First-principles data

| Crystal | Symmetry | Functional | Enthalpy of formation [eV/atom] |
|---|---|---|---|
| monoclinic N2S3O | Cc | r²SCAN+rVV10 | 0.10 |
| trigonal Ac2O2(CN2) | P-3m1 | r²SCAN | -2.29 |
| monoclinic CaMg3In2 | C2/m | r²SCAN | -0.26 |
| tetragonal VCrIr2 | P4/mmm | r²SCAN | -0.41 |
| EuNiAs2 | Cmcm | r²SCAN | -0.88 |
| trigonal Au7Zn2Al | P3m1 | r²SCAN | -0.14 |
| orthorhombic VOF3 | Pna21 | r²SCAN+rVV10 | -2.85 |
| rhombohedral MgZr4C3 | R-3m | r²SCAN | -0.80 |
| trigonal TlInCr2O8 | P-3m1 | r²SCAN | -1.74 |
| orthorhombic Sr2CaS3 | Immm | r²SCAN+rVV10 | -2.47 |
| hexagonal HfTiB4 | P6/mmm | r²SCAN | -1.08 |
| hexagonal DyCuGe | P63mc | r²SCAN | -0.78 |
| rhombohedral CsLaZn2Cl8 | R-3 | r²SCAN+rVV10 | -2.04 |
| monoclinic Ag5Ga2 | C2/c | r²SCAN | 0.01 |
| orthorhombic ZrTiBi | Cmcm | r²SCAN | -0.26 |
| tetragonal Ti2FePdCu2Al2 | P-4m2 | r²SCAN | -0.45 |
| hexagonal BaThN2 | P63/mmc | r²SCAN | -1.43 |
| cubic La3Co4Ge4 | I-43m | r²SCAN | -0.55 |
| orthorhombic Ti2ZnAl3 | Cmmm | r²SCAN | -0.43 |
| monoclinic Tl3TmY2Te6 | C2/m | r²SCAN+rVV10 | -1.23 |
| tetragonal Ba6In2Ga | P42/mnm | r²SCAN | -0.37 |
| LiAcW2O8 | P-1 | r²SCAN | -2.75 |
| Ba4As2I | R-3m | r²SCAN+rVV10 | -1.46 |
| rhombohedral Ta2CrFe3 | R-3m | r²SCAN | -0.04 |
| Y2Ni3Ge2 | C2/m | r²SCAN | -0.62 |
| rhombohedral Sr9Ni7O21 | R-3c | r²SCAN+U | -2.07 |
| Cs2AgAuCl6 | Fm-3m | r²SCAN+rVV10 | -1.35 |
| hexagonal KEuO2 | P63/mmc | r²SCAN | -2.56 |
| orthorhombic SrFe2Si2 | Fddd | r²SCAN | -0.21 |
| tetragonal Cu2InAl3 | P-4m2 | r²SCAN | -0.13 |
| tetragonal CoCrWO6 | P42nm | r²SCAN+U | -1.95 |
| tetragonal V4Ni15Cu | P4/mmm | r²SCAN | -0.15 |